{"formula": "a free-standing (101) film of 8 cation layers cut from polar orthorhombic (Pca21) ZrO2", "case": "polar axis c, with 1 × (NH2⁻ added on the positive face and H⁺ added on the negative face) per 37 Å² cell", "xc": "one-shot HSE06 on r2SCAN+rVV10 orbitals and geometries", "remark": "not checked against measurements; sensitive to the arrangement of H; the k-mesh can miss a band edge", "electron affinity of the P+ face measured from the bulk EC [eV]": 1.49, "bulk-based EA of the negatively polarized surface [eV]": 1.31}
{"formula": "slab model of the tetragonal HfO2 (101) surface (P42/nmc, free-standing, 5 cation layers)", "case": "reference cell for hkl: 3.6 × 3.6 × 5.2 Å, O → NH substitutions per face: 2 per 45 Å²", "xc": "r2SCAN+rVV10", "remark": "not checked against measurements; it may have no barrier to the lower form; sensitive to the arrangement of H; only metastable; the k-mesh can miss a band edge", "electron affinity from the bulk CBM, averaged over both surfaces [eV]": 1.52}
{"formula": "a free-standing (210) film of 12 cation layers cut from antipolar orthorhombic (Pbca) Hf0.5Zr0.5O2", "case": "indexed on a 10.0 × 5.2 × 5.1 Å cell, Hf and Zr in alternate planes, bare", "xc": "r2SCAN+rVV10", "remark": "not checked against measurements; the k-mesh can miss a band edge", "E_vac − E_CBM(bulk) at the surface with the higher vacuum level [eV]": 1.87, "electron affinity measured from the bulk EC to the lower of the two surface vacuum levels [eV]": 1.68}